Simulation summary

gaseous CrF5, name: chromium pentafluoride
functional: binary-encounter-Bethe (BEB) theory on Hartree-Fock orbitals with an ωB97M-V threshold
remark: not checked against measurements; Hartree-Fock's electronic state may differ from DFT's
15 eV total electron ionisation (EI) cross-section: 0.0617 Å²
20 eV total electron ionisation (EI) cross-section: 0.520 Å²
30 eV total electron ionisation (EI) cross-section: 2.57 Å²
50 eV total electron ionisation (EI) cross-section: 5.17 Å²
70 eV total electron ionisation (EI) cross-section: 6.44 Å²
100 eV total electron ionisation (EI) cross-section: 7.20 Å²

gas-phase reaction SiHBr3 → SiHBr2 + Br
functional: a collision-limit estimate on CCSD(T)//PBE0-D3(BJ)
remark: not checked against measurements
upper bound on log10(k∞/s⁻¹) at 200 °C: -24.2
upper bound on log10(k∞/s⁻¹) at 300 °C: -17.0
upper bound on log10(k∞/s⁻¹) at 400 °C: -11.9

vanadium on Mo's site beside O on S's site in free-standing monolayer 2H-MoS2
functional: dielectric-dependent range-separated hybrid r²SCAN
remark: such values missed their lab check
(1+/0) defect level above the top of the valence band: 0.14 eV
donor ionization energy (1+/0): 2.62 eV
vacuum-aligned ε(+1/0): -6.52 eV
acceptor ionization energy (0/1−): 1.16 eV
(0/1−) defect level below the bottom of the conduction band: 1.60 eV
vacuum-aligned ε(0/-1): -5.50 eV

dissociation of adsorbed C$_2$H$_5$ into adsorbed C$_2$H$_4$ and an adsorbed H atom on Al-terminated γ-TiAl(110)
functional: rev-vdW-DF2
remark: not checked against measurements
energy change of the surface reaction, each species adsorbed on its own: 0.22 eV

fluorinated α-Al2O3(1-102), with 8.2 terminal F and 8.2 bridging F per nm², etch step *AlF3 + *O + HF(g) + HF(g) → *AlF3-F + *O-H + HF(g) (HF splitting its H-F bond over AlF3 and O, with a second HF as the proton's relay), 1.22 nm² cell
functional: RPBE//r²SCAN+rVV10
remark: not checked against measurements; the surface is metastable, as it has a lower form
reaction energy ΔE = E(separated products) − E(separated reactants): -0.78 eV

α-quartz silica [P3$_2$21, #154], carbon–lithium defect pair (C$_{\mathrm{Si}}$–Li$_{\mathrm{i}}$), charge -1, C1 symmetry, local vibrational mode: the 3rd highest of 3, in a phonon gap
functional: PBEsol at r²SCAN's lattice
remark: its lab check passed, but had no case like this
harm. freq.: 944 1/cm

polar o-phase of ZrO$_2$ (Pca2₁), -1% biaxially strained (001) film, homogeneous polarization reversal along the T-phase path
functional: r²SCAN
remark: not checked against measurements
ferroelectric switching barrier: 43.8 meV per formula unit
P$_s$ along c (ΔP/2): 55.5 μC cm⁻²

CH$_3$F adsorbed on Ni-terminated δ-Ni$_2$Si(100) (axes b < a < c)
functional: RPBE//rev-vdW-DF2
remark: the same calculation in rev-vdW-DF2 missed its lab check
adsorption energy E$_{ads}$ (negative = bound): -0.01 eV
formation energy referenced to gas-phase CH$_4$, HF and H$_2$: 1.20 eV

gaseous WCl5(C2H4)⁻, triplet, anion of: pentachloro(ethylene)tungsten
functional: B2GP-PLYP-D3(BJ)//ωB97X-D3(BJ)
remark: the singlet is spin-contaminated, so the true gap may differ much
triplet-to-singlet electronic energy change: 0.16 eV

SiO$_2$-covered Si(111), Si atom (bonded to 1 H at 1.49 Å and 3 Si at 2.34 to 2.35 Å; 0.8 Å into the Si from the interface) in a stack
functional: PBEsol ΔSCF on HSE06 geometries
remark: atoms' shifts narrowly missed their lab check; one small model of the interface; the frozen core made Si's shifts 12% too large in test molecules
Si 2p core-electron binding energy shift (ΔCEBE), with the average inside the silicon set to zero: 0.01 eV
initial-state shift ΔE$_B$ of the Si 2p level relative to its mean in the interior of the silicon: -0.25 eV
screening contribution to the Si 2p binding energy shift relative to the average in the interior of the Si layer: 0.26 eV

gas-phase ion-pair formation e⁻ + GeCl3(NEtMe) → GeCl3⁻ + NEtMe⁺ (rearranged) + e⁻
functional: PBE0-D3(BJ)//ωB97X-D3(BJ)
remark: not checked against measurements
0 K thermochemical limit for the reaction: 4.43 eV

HCl on F-terminated wurtzite ZnO(10-10), 11.9 F per nm², coverage 0.75 per nm², reacted: split into Cl (on Zn) and H (on O), 1 Cl-H bond opened
functional: rev-vdW-DF2//r²SCAN+rVV10
remark: not checked against measurements; the surface is metastable, as it has a lower form; other products may be lower
reactive adsorption energy relative to the gas-phase molecule (negative = exothermic): -1.32 eV

Hf2Ni2Sn [P42/mnm], r2SCAN structure
functional: HSE
resistivity–mean free path product for transport along a, constant-λ approximation: 38.0 ×10⁻¹⁶ Ω m²
c-axis ρ₀λ figure of merit in the constant-mean-free-path approximation: 23.6 ×10⁻¹⁶ Ω m²
product of bulk resistivity and electron mean free path ρ$_{0λ}$ (constant λ, conductivity averaged over directions): 31.6 ×10⁻¹⁶ Ω m²

Se-substitutional Ni in freestanding ML 2H-WSe$_2$
functional: rev-vdW-DF2
remark: not checked against measurements
formation energy when neutral (from fcc Ni and solid Se): 3.02 eV

anatase TiO2 with 1 In for Ti and 1 V for Ti in 8 formula units, lowest arrangement found, stress-free, space group Cmm2
functional: DD-PBE0 on r²SCAN+rVV10 geometries
remark: not checked against measurements
calculated E$_g$: 3.3 eV

amorphous In-Ga-Zn oxide (In:Ga:Zn = 1:1:2), O atom (neighbours Ga at 1.80 Å (which has 4 O), Zn at 1.92 Å (4 O), In at 2.08 Å (5 O)), defect-free, quenched sample 2, 1 eV broadening, energy scale calibrated to ZnO's measured peak
functional: r²SCAN with a full core hole
remark: such values missed their lab check; a learned potential made the glass
oxygen K-edge photoabsorption onset (defined by σ reaching 0.25 Mb): 532.15 eV
O K-edge XAS intensity-weighted average energy (IWAE, 528–548 eV): 538.43 eV
energy position E$_{max}$ of the only O K-edge XAS maximum: 536.7 eV